| Compound | Symmetry | System | Theory | Remark | Result |
|---|---|---|---|---|---|
| LuMo6Se8 Chevrel phase | - | crystal structure from r2SCAN | HSE | - | product of bulk resistivity and electron mean free path for current along a, with constant mean free path 98.3 ×10⁻¹⁶ Ω m²; resistivity–mean free path product for transport along c, constant-λ approximation 25.8 ×10⁻¹⁶ Ω m²; resistivity scaling figure of merit ρλ (constant-λ approximation, from orientation-averaged σ) 50.8 ×10⁻¹⁶ Ω m² |
| Sr-Ti co-doped wurtzite AlN with 12.5% Sr and 12.5% Ti on the cation sites | - | zero pressure, one Al36Sr6Ti6N48 SQS | DFT-LDA | - | static relative permittivity εr normal to c at constant strain 10.81; static dielectric constant along c at fixed strain 12.56 |
| diffusion of the Al self-interstitial along the coincidence interface of NiAl(110) with Ru(0001) | - | matched at 8:15 surface cells, rotated by 30°, Ru strained by -0.2% and -2.2% | GGA-PBEsol | the same calculation in r2SCAN missed its lab check; an idealized interface; the defect's lowest form includes an antisite, and might come apart | defect segregation energy with respect to bulk NiAl (negative = bound) -3.03 eV |
| In2O3 (amorphous) | - | O atom (neighbours In at 2.15 Å (which has 6 O), In at 2.15 Å (5 O), In at 2.22 Å (6 O), In at 2.60 Å (5 O)), defect-free quenched configuration #1, spectral broadening 1 eV, measured ZnO peak used as the energy calibration standard | LAK with a full core hole on r2SCAN geometries | not checked against measurements; a learned potential made the glass | oxygen K-edge photoabsorption cross section at peak 1 of 3 0.93 Mb; oxygen K-edge photoabsorption cross section at peak 2 of 3 0.79 Mb; absolute height of the 3rd of 3 oxygen K-edge absorption peaks 0.65 Mb |
| the reaction Al(CH3CH(CH2)CH3)3(g) + Ir(CH2CHCH2)3(g) → IrAl(s) + 7 CH3CCH(g) + 7 H2(g) | - | - | CCSD(T) with measured sublimation enthalpies and rev-vdW-DF2's formation energy of the solid | - | enthalpy of reaction at 298 K 11.80 eV |
| β-Si3N4 | - | Ge on the N site (Ge_N), charge +2, spin 1/2, on the N site with 3 Si at a mean 1.73 Å, about C1 symmetry, nucleus: N with 3 Si at 1.68 to 1.75 Å, 3.02 Å from the atom with the most spin | HSE | this charge is never the stable one | isotropic part of the nitrogen-14 hyperfine tensor 18.7 MHz; dipolar hyperfine coupling T of ¹⁴N (A∥ = A_iso + 2T) 5.19 MHz; e²Qq/h (¹⁴N) -1.68 MHz; η_EFG 0.05; net spin within the atom's Voronoi cell 0.095 electrons; Ns↑ − Ns↓ in the atom's PAW sphere 0.007 electrons |
| addition channel of the gas-phase WOCl4 + SiH2Cl2 reaction leading to W(SiH2ClO)Cl5 | - | - | ωB97X-D3(BJ) | - | Hirshfeld charge at the W center of the product 0.64 e; Hirshfeld charge at the Si center of the product 0.42 e |
| Si | Fd-3m | Sb on Si's site at the coherent twin boundary on (111), charge 0, carrier retained (heavily doped case), bulk site taken as zero | PBEsol on rescaled r2SCAN geometries (VASP) | not checked against measurements | site energy ΔE in a hexagonal (ABA) stacking environment, 1.2 Å from the central plane of the planar defect -0.045 eV; site energy ΔE in a cubic (ABC) stacking environment, 2.0 Å from the central plane of the planar defect -0.022 eV |
| amorphous InGaZnO4 | - | O atom (neighbours Ga at 1.93 Å (which has 5 O), Zn at 1.95 Å (4 O), In at 2.13 Å (6 O), Zn at 2.27 Å (5 O); 2.52 Å from the defect) at interstitial H (charge 0; as H on metal; nearest metals Zn at 1.8 Å, Ga at 2.5 Å, Ga at 2.6 Å, Ga at 2.8 Å and Zn at 2.9 Å) | r²SCAN | a learned potential made the glass; the structure isn't a minimum in HSE06; this form is never the stable one in HSE06 | ¹⁷O a_iso -32.5 MHz; principal ¹⁷O hyperfine coupling constant of smallest magnitude -18.5 MHz; ¹⁷O hyperfine coupling Ayy (intermediate-magnitude principal value) -18.9 MHz; ¹⁷O hyperfine coupling Azz (largest-magnitude principal value) -59.9 MHz |
| bare (100)-oriented TiN surface | - | ordered monolayer of the alkyne C14H26 (R-C≡CH → RCC* + ½ H2, R = dodecyl), packing density 3.2 molecules/nm², 2 per supercell | optB88-vdW on rev-vdW-DF2 geometries | this kind of calculation missed its lab check; such changes were mostly too negative; noisy by about 0.05 eV | work-function modification Δϕ due to the coating 0.76 eV |
| reaction RuF5(g) + 7 [Al(CH3)2Cl]2(g) → RuAl2(s) + 5 Al(CH3)2F(g) + 7 Al(CH3)Cl2(g) + 11 CH3(g) | - | - | r2SCAN+rVV10//rev-vdW-DF2 | this method missed its lab check, putting depositions too far uphill | ΔE_rxn (electronic) 15.60 eV; ΔG at 200 °C with each gas at 1 bar 2.92 eV; ΔG at 300 °C with each gas at 1 bar 0.59 eV; ΔG at 400 °C with each gas at 1 bar -1.72 eV |
| tetragonal BaTiO3 | P4mm | Ge on Ba's site | DD-RSH-CAM | the perfect host is probably unstable at 0 K; a charge may not be stable | zero-phonon energy for hole capture at a centre of charge +1 2.42 eV; relaxation energy for hole capture in charge state +1 1.43 eV; mean phonon energy Eph for capture of a hole by the +1 charge state 53 meV; lower limit of the Huang-Rhys parameter for hole capture at q = +1 27.2; classical hole capture barrier from the configuration coordinate diagram (initial charge +1) 0.17 eV; luminescence peak if a centre of charge +1 captures a hole radiatively 0.99 eV |
| aqueous-phase [Si(C3H2O4)(C3H3O4)(OH)(H2O)2] | - | octahedral, singlet, ligand bound by 3 carboxyl O, protonated at carboxyl O; ligand, in any protonation state: malonate | ωB97M-V/SMD//B3LYP-D4 with 12 explicit outer waters | - | intrinsic atomic orbital charge summed over the explicit outer waters 0.22 e |
| the gas-phase reaction Mg(OiPr)2 → Mg(OiPr) + OiPr | - | - | r2SCAN-D4//PBE0-D3(BJ) | not checked against measurements | bond dissociation enthalpy at 298 K 370.1 kJ/mol |
| hydroxyl-terminated monoclinic HfO2(001) with 7.6 bridging OH/nm², loaded with 7.6 HF/nm² | - | 1.05 nm² surface cell | r2SCAN+rVV10 | a rebuilt layer, which a real surface needn't reach | q_O from Bader analysis before modification, averaged over surface O that will bond to 1 added H -1.31 e; mean net atomic charge (Bader) after modification, surface O with 1 added H neighbours -1.27 e; average initial length of the O–Hf back bonds left unbroken by the modification, for surface O atoms that bond to 1 added H 2.050 Å; mean interatomic distance along intact O–Hf back bonds in the modified surface, for surface O binding 1 added H 2.221 Å |
| free-standing (100) film of 6 cation layers cut from body-centred tetragonal (P42/mnm) AlN | - | hkl relative to a 5.3 Å × 5.3 Å × 3.1 Å cell, unpassivated | r2SCAN+rVV10 | not checked against measurements; the k-mesh can miss a band edge | electron affinity (EA) based on the bulk conduction band edge, averaged over the top and bottom surfaces 1.72 eV |
| gaseous GeCl2I | - | name: dichloroiodogermyl radical | binary-encounter-Bethe (BEB) theory on Hartree-Fock orbitals with an ωB97M-V threshold | not checked against measurements | total ionization cross section at an incident electron energy of 10 eV 0.106 Å²; total ionization cross section at an incident electron energy of 12 eV 0.690 Å²; total ionization cross section at an incident electron energy of 15 eV 2.65 Å²; total ionization cross section at an incident electron energy of 20 eV 6.31 Å²; total ionization cross section at an incident electron energy of 30 eV 10.7 Å²; total ionization cross section at an incident electron energy of 50 eV 13.8 Å² |
| β-Ga2O3 (space group C2/m) doped with 3.2×10²¹ cm⁻³ Ge (8.33% substitution on the Ga sublattice) | - | r2SCAN cell dimensions of the dopant-free crystal, periodic neutral dopants on 4-coordinate sites with O ligands, local point group m, spin-orbit effects excluded | LAK on r2SCAN geometries | the same calculation in HSE06 missed its lab check; another form is close in energy, and other methods may prefer it; the Fermi level is uncertain | Fermi level position above the VBM 4.791 eV; absorption-edge blueshift 1.558 eV |
| Mg-doped layered hexagonal ZnO (4.17% of cation sites, layers held flat) | - | zero pressure, one Zn46Mg2O48 SQS | GGA-PBEsol | not checked against measurements | lattice parameter a 3.414 Å; unit-cell parameter c 4.472 Å |
| (Nb, N)-codoped Pbcn HfO2 with 3.12% of the cations replaced by Nb and 1.56% of the anions by N | - | zero pressure, one Hf31NbO63N SQS | HSE06 on r2SCAN+rVV10 geometries | not checked against measurements | shift of the highest occupied level from its position in the polar Pca2_1 phase, using anion alignment -0.10 eV; conduction-band offset relative to the polar Pca21 phase (anion-aligned) 0.17 eV |
| SrTiO3 perovskite | - | (110) film clamped to the lattice of CaRuO3, space group Imm2 | DD-PBE0 on r2SCAN+rVV10 geometries | not checked against measurements | computed bandgap 3.41 eV |
| amorphous SiO2 with 4.1 OH per nm² | - | reaction O-[C3H9Si]* + Hf(NO3)4 → O-Hf(NO3)3* + [C3H9Si]NO3 at a full inhibitor layer of (dimethylamino)trimethylsilane (bound by SiMe3(NMe2) + H* → SiC3H9* + C2H7N; 2.8 per nm²), less one molecule per cell,, 1.45 nm² cell | optB88-vdW//r2SCAN+rVV10 | not checked against measurements; one patch of a glass that a learned potential made; the slab has a lower form | apparent barrier (transition state vs. separated reactants) 0.80 eV; activation barrier relative to the adsorbed state 1.95 eV; reaction energy from the separated reactants to the adsorbed products -0.60 eV; ΔE_rxn (separated reactants → separated products) -0.09 eV |
| Si(110)/SiO2 system | - | Si dangling bond (backed by three Si, a centre of the Pb family) near the interface, in the silicon, 0.9 Å away from interface 2 | TASK | one site in one model; the same calculation in HSE06 failed its lab check | effective correlation energy U for defect charge q = 0 1.07 eV |
| amorphous In-Ga-Zn oxide (In:Ga:Zn = 1:3:6) | - | O atom (bonded to 2 Ga and 2 Zn; 2.76 Å from the defect) at an O vacancy holding two H (charge +2; as one H on metal and a hydroxyl; the missing O was bonded to 1 Ga and 3 Zn; nearest metals Ga at 1.7 Å, Zn at 2.0 Å, Zn at 2.1 Å, Zn at 2.4 Å and Ga at 3.3 Å) | HSE06 on r2SCAN geometries | such values missed their lab check; a learned potential made the glass; includes a lasting rearrangement of the glass; the sign means little, as η is near 1 | C_Q(¹⁷O) 3.16 MHz |